DFT results

Compound & Space group & Theory & Result & measured \\
\hline
CdSiAsP & Cc & r2SCAN shifted to the HSE06 gap & refractive index at long wavelengths 3.15; electronic permittivity 9.90; refractive index at 589 nm 3.65; birefringence at long wavelengths 0.050; birefringence at 589 nm 0.097; onset of direct absorption at 1 per μm 2.35 eV & - \\
InVI2F & P4/mmm & r2SCAN+U+rVV10 shifted to the HSE06 gap & refractive index at 589 nm (across c) 2.84; refractive index at 589 nm (along c) 2.75 & - \\
Ni(SeO3)2 & P21/c & r2SCAN+U & nearest neighbours (Se–O) 1.72 Å; nearest neighbours (Ni–O) 1.86 Å & - \\
BaLa2Te4 & Cmcm & r2SCAN+rVV10 & elastic constant (C44) 12.3 GPa; elastic constant (C55) 15.8 GPa; elastic constant (C66) 26.4 GPa & - \\
Hf2AuAl & P4/mmm & r²SCAN & resistivity times mean free path along worst axis 20.8 ×10⁻¹⁶ Ω m² & - \\
Nb3V4Fe2 & P-1 & r²SCAN & states at the Fermi level per eV per atom of its element (Nb 4d) 0.64; states at the Fermi level per eV per atom of its element (V 3d) 0.82; states at the Fermi level per eV per atom of its element (Fe 3d) 0.68 & - \\
SrMgAgZn2 & Imm2 & r²SCAN & elastic constant (C11) 60.3 GPa; elastic constant (C12) 39.3 GPa; elastic constant (C13) 41.0 GPa; elastic constant (C22) 60.2 GPa; elastic constant (C23) 41.1 GPa; elastic constant (C33) 73.0 GPa & - \\
Nb2RhSi2 & C2/m & r²SCAN & electrons per atom (filled shells, Nb 4d) 4.3; band centre from the Fermi level (filled shells, Nb 4d) -2.57 eV; electrons per atom (filled shells, Rh 4d) 8.4; band centre from the Fermi level (filled shells, Rh 4d) -3.62 eV; electrons per atom (filled shells, Si 3p) 2.8; band centre from the Fermi level (filled shells, Si 3p) -4.20 eV & - \\
MnPdAu2 & I-4m2 & r²SCAN & permittivity at 633 nm (ε1) -1.8; permittivity at 633 nm (ε2) 17 & - \\
TlNdTe2 & R-3m & r2SCAN+rVV10 & shear modulus 20.5 GPa; Young's modulus 51.2 GPa; Poisson ratio 0.25; density 6.99 g/cm³; hydrostatic bulk modulus 34.1 GPa; universal anisotropy index 1.6 & density = 6.9 g/cm³ (α-NaFeO2 type, X-ray density) \\
RbK2ZnF6 & P2_1/c & HSE06 & calculated band gap 1.08 eV & - \\
V5Ga4 & I4/mmm & r²SCAN & permittivity at 633 nm (ε1) 13; permittivity at 633 nm (ε2) 28 & - \\